Calculated properties

Within SG4, Mg5S4Te (space group I-4m2) is found to have a lowest optical phonon at the zone centre (negative if imaginary) of 45.06 cm⁻¹, a mean electronic relative permittivity of 4.573, a long-wavelength refractive index (mean over directions) of 2.139 and a birefringence (extraordinary less ordinary index) of -0.004.

Within r2SCAN meta-GGA, BaRhPO6 (space group P312) is found to have a lowest optical phonon at the zone centre (negative if imaginary) of 93.54 cm⁻¹.

NbRhCu4 (space group F-43m) (at 9 gigapascals) was studied in HSE06 hybrid DFT, where its lowest optical phonon at the zone centre (negative if imaginary) equals 94.48 cm⁻¹.

nickel monoaluminide (space group P63/mmc) was studied in HSE06 hybrid DFT, where its lowest optical phonon at the zone centre (negative if imaginary) equals 213.3 cm⁻¹.

Within HSE06 hybrid DFT, MgZrRu4 (space group F-43m) (on the lattice of MgZrFe4) is found to have a lowest optical phonon at the zone centre (negative if imaginary) of 54.16 cm⁻¹.

YScO4 (space group Cm) (biaxially strained by +2% in the (010) plane, cell otherwise fixed) was studied in r2SCAN meta-GGA, where its lowest optical phonon at the zone centre (negative if imaginary) equals 158.9 cm⁻¹, its mean electronic relative permittivity equals 4.179 and its long-wavelength refractive index (mean over directions) equals 2.044.

YTaGe (space group P4/nmm) was studied in DFT (PBEsol), where its lowest optical phonon at the zone centre (negative if imaginary) equals 112.5 cm⁻¹.

Within HISS, manganese metasilicate (space group R-3) (ε_biax = +1.6% in the (0001) plane) is found to have a lowest optical phonon at the zone centre (negative if imaginary) of 176.8 cm⁻¹.